Crystal  System  Functional  Remark  Initial-state Ga 1s binding-energy shift (relative to its element's mean in the defect-free film) [eV]  Initial-state Ga 1s binding-energy shift (relative to the same atom without the defect) [eV]
underdense amorphous InGaZnO<sub>4</sub> of density 5.24 g/cm³  Ga atom (bonded to 4 O; 3.91 Å from the defect) at an O vacancy holding two H (charge 0; as two H on metals; the missing O was bonded to 2 In and 1 Ga; nearest metals Ga at 1.8 Å, In at 2.3 Å, In at 2.4 Å, Ga at 3.2 Å and Ga at 3.4 Å)  r2SCAN meta-GGA  not checked against measurements; a learned potential made the glass; with the core hole its sign may differ  0.39  0.03